crystal	space group	case	theory	result
orthorhombic Cs3BiO4 (cesium bismuth oxide)	Imm2, No. 44	-	hybrid DFT (HSE06)	computed Eg 3.70 eV
monoclinic Se3Te2	Cc, No. 9	-	rev-vdW-DF2	harmonic mean of the directional hole effective masses 0.844 m₀
monoclinic CdMnS2 (cadmium manganese sulfide)	Cm, No. 8	-0.5% biaxial strain in the (100) plane	DFT-PBEsol	unit-cell parameter a 6.853 Å; cell parameter along the b axis 3.988 Å; unit-cell parameter c 6.874 Å; volumetric mass density 4.327 g/cm3; average nearest-neighbor distance ⟨dNN⟩ 2.387 Å; shortest Cd–neighbor distance in the first coordination shell 2.494 Å
V3Ag	Pm-3m	at 7.5 GPa	PBEsol+SOC	density of states within about 0.2 eV of the Fermi energy 1.619 states/eV per atom; average band velocity magnitude at EF 2.446 10⁵ m/s